Simulation summary

diffusion of the Si vacancy along the coincidence interface of tetragonal MoSi2(110) with Ti(0001) (4:9 coincidence cell, rotation angle 0.1°, Ti strained by 2.8% and 2.5%) was studied in RPBE (remark: the same calculation in r2SCAN missed its lab check; an idealized interface), where its point-defect segregation energy from bulk MoSi2 (negative if exothermic) equals -1.62 eV.

diffusion of the Mo self-interstitial along the coincidence interface of tetragonal MoSi2(110) with bcc Ta(110) (3:7 coincidence cell, rotation angle 24.7°, Ta strained by 1.4% and -3.1%) was studied in RPBE (remark: the same calculation in r2SCAN missed its lab check; an idealized interface; metastable, as the host can rebuild around the defect; the defect's lowest form includes an antisite, and might come apart), where its point-defect segregation energy from bulk MoSi2 (negative if exothermic) equals -3.35 eV.